First-principles data

compound, space group, system, theory, remark, result
YZnSn2, -, "(100) thin film, approximately 9 Å thick", r²SCAN, -, density of states N(E) averaged over approximately E_F ± 0.2 eV 0.455 states/eV per atom
Sr3AlO, Pm-3m, "neutral H interstitial, 40-atom cell", r²SCAN, -, maximum host-atom displacement Δr_max 0.087 Å
MnNiS4, Imma, -, DFT-LDA, not the ground state; doubtful: it includes the strain energy of another functional's geometry, formation energy -0.45 eV atom⁻¹
FeTi2Si2, "C2/m, #12", "(010) surface, 7.5 Å thick layer", GGA-PBEsol, -, net magnetization 0.16 Bohr magnetons per atom
Ca2Ni, "Cmcm, #63", -, r²SCAN, -, volume per atom 28.3 Å³/atom
LaScB2O6, R-3, "Ba substituting for La, 1 in 4", r²SCAN, -, total magnetic moment per cell 1 Bohr magnetons; largest on-site spin moment 0.067 Bohr magnetons
Mg4Ag3, R-3, "neutral Ag-on-Mg antisite (next to 6 Ag and 2 Mg), 28-atom cell, Ag-rich", HSE, doubtful: it includes the strain energy of another functional's geometry, E_form -0.28 eV
SrCaAuAsO6, "Cm, #8", -, MACE-MPA-0 (machine-learned potential), -, isotropic aggregate V_S 2.001 km s⁻¹; elastic-constant Debye temperature T_D 283.3 K